DFT results

Q: What does r2SCAN meta-GGA give for hexagonal Ni6LaGe4 (P-6m2)?
A: The colour parameter L* is 75, the color coordinate a* is 4, the CIELAB b* is 5 and the CIE 1976 a,b chroma is 6.

Q: What does r2SCAN+rVV10 give for C13H8BrClFNO (P-1)?
A: The hole effective mass m_h* at 13° to the [1−11] axis is 2.7 m₀, the effective mass of holes in the [1−1−1] direction is 11 m₀ and the hole effective mass m_h* at 21° to the [11−1] axis is 21 m₀.

Task: estimate the r2SCAN meta-GGA result for rhombohedral In3Ni8Y (R3m).
Answer: shortest Ni–Ni bond length 2.42 angstrom, nearest-neighbour bond length d(Ni–In) 2.82 angstrom and nearest-neighbour bond length d(Y–Ni) 2.88 angstrom

Task: estimate the r2SCAN+rVV10 result for orthorhombic CdCaSrAs2 (Cmc21).
Answer: per-atom electron population of the occupied Cd(4d) states 10, barycentre of the filled part of the Cd 4d band referenced to the valence band edge E_v -8.76 eV, per-atom electron population of the occupied As(4s) states 1.8, barycentre of the filled part of the As 4s band referenced to the valence band edge E_v -10.19 eV, per-atom electron population of the occupied As(4p) states 4.8 and barycentre of the filled part of the As 4p band referenced to the valence band edge E_v -1.85 eV

Q: What does r2SCAN meta-GGA give for tetragonal Zn3AgCu2 (P4/mmm)?
A: The per-atom electron population of the occupied Cu(3d) states is 9.8, the occupied Cu 3d band centre relative to E_F is -3.43 eV, the per-atom electron population of the occupied Ag(4d) states is 9.9, the occupied Ag 4d band centre relative to E_F is -5.40 eV, the per-atom electron population of the occupied Zn(3d) states is 10 and the occupied Zn 3d band centre relative to E_F is -7.78 eV.

Task: estimate the r2SCAN meta-GGA result for rhombohedral Mg2CaTeO6 (R3).
Answer: electric field gradient V_zz at Ca 2.14 ×10²¹ V/m², Ca quadrupolar asymmetry parameter η_Q 0.00, magnitude of C_Q(Ca) 2.11 MHz, maximum calcium nuclear quadrupole resonance (NQR) frequency 0.452 MHz, electric field gradient V_zz at Te -0.30 ×10²¹ V/m² and Te quadrupolar asymmetry parameter η_Q 0.00

Q: What does r2SCAN+rVV10 give for orthorhombic InAuS2 (Pccm)?
A: The energy above the ground-state hull is 34 meV/atom, the cohesive energy of the solid is 3.63 eV per atom, the crystallographic density D_x is 6.56 g/cm3 and the spin-orbit-corrected formation energy per atom is -0.463 eV per atom.

Q: What does r2SCAN meta-GGA give for monoclinic ZrBaSi2O7 (C2)?
A: The formation energy per atom is -3.3 eV per atom.

Q: What does r2SCAN with spin–orbit coupling give for SrPb2HgF8 (Pmmm)?
A: The bandgap (r2SCAN, SOC included) is 2.90 eV.

Q: What does r2SCAN meta-GGA give for tetragonal Ir2MnTi3 (P4/mmm)?
A: The total magnetic moment per atom is 0.0 μB/atom.

Task: estimate the r2SCAN with spin–orbit coupling result for tetragonal RbBC4N4 (I41/a).
Answer: valence-band spin-splitting energy 0.00 meV, spin-splitting coefficient α_VB 0.00 eV Å, conduction-electron spin splitting 0.00 meV and k-linear conduction-band spin-splitting coefficient 0.00 eV Å

Task: estimate the r2SCAN+rVV10 result for orthorhombic BN (Fmm2) (remark: elastically unstable).
Answer: elastic stiffness C11 920 GPa, elastic stiffness C12 3.6 GPa, elastic stiffness C13 201 GPa, elastic stiffness C22 37.3 GPa, elastic stiffness C23 -7.1 GPa and elastic stiffness C33 926 GPa

Task: estimate the r2SCAN+rVV10 result for monoclinic Y4GeTe2S (P2/m).
Answer: N(E_F) 0.35 per eV per atom

Q: What does r2SCAN meta-GGA give for rhombohedral CuLuO2 (R-3m)?
A: The conduction-band effective mass is 0.71 m₀.

Task: estimate the r2SCAN meta-GGA result for monoclinic NiLa3Si3 (C2/m).
Answer: per-atom electron population of the occupied Si(3p) states 2.8 and occupied Si 3p band centre relative to E_F -2.58 eV

Task: estimate the r2SCAN meta-GGA result for rhombohedral Al3PtTa2 (R-3m).
Answer: avg. Bader vol. (Ta) 17.8 Å3, avg. Bader vol. (Pt) 31.5 Å3 and avg. Bader vol. (Al) 8.5 Å3